Simulation summary

orthorhombic MnFe<sub>14</sub>Al in #65 / MACE-MPA-0 (machine-learned potential) / G<sub>Hill</sub>: 86.88 GPa / VRH Young's modulus: 222.8 GPa / ν (Hill average): 0.282 / polycrystalline P-wave velocity: 6.138 km s⁻¹ / isotropic aggregate V<sub>S</sub>: 3.381 km s⁻¹ / elastic Debye temperature θ<sub>D</sub>: 492.8 K
ScCu2Al3 in P6/mmm / PBEsol / density of states within about 0.2 eV of the Fermi energy: 0.290 states/eV per atom / G<sub>Hill</sub>: 78.06 GPa / VRH Young's modulus: 189.3 GPa / c<sub>11</sub>: 199.0 GPa / c<sub>12</sub>: 51.48 GPa / c<sub>13</sub>: 63.97 GPa
rhombohedral SnGeSeTe in #160, under biaxial strain of -2% in the (10-10) plane / MACE-MPA-0 (machine-learned potential) / strain-induced change in total energy: 2.975 meV atom⁻¹ / average in-plane stress (tensile positive): -0.845 GPa
HCdOF in Pmn21 / r2SCAN / volume per atom: 11.6 Å3/atom